Simulation summary

Q: What does r2SCAN give for NaK2F3 (I4/mmm) (remark: without LO-TO splitting)?
A: The highest zone-center phonon is 314 cm-1.

Q: What does r2SCAN give for alpha-Ti (+2.4% biaxial strain parallel to (10-10)) (remark: without LO-TO splitting)?
A: The highest zone-center phonon is 148 cm-1.

Task: estimate the PBEsol result for Si7Ge9 (P3m1) (+2.4% strain along [0001], no Poisson relaxation) (remark: without LO-TO splitting).
Answer: highest zone-center phonon 468 cm-1

Task: estimate the PBEsol result for cubic MoBaO3 (+1% strain along [001], no Poisson relaxation) (remark: without LO-TO splitting).
Answer: highest zone-center phonon 550 cm-1